DFT results

Compound	Space group	Functional	Remark	Energy of mixing from Mo2STe3 and Mo2SSe3 in the Pmn21 structure [meV/atom]
Mo4S2Te3Se3	Pm	PET-OMat-S (machine-learned potential)	doubtful: it includes the strain energy of another functional's geometry	17.28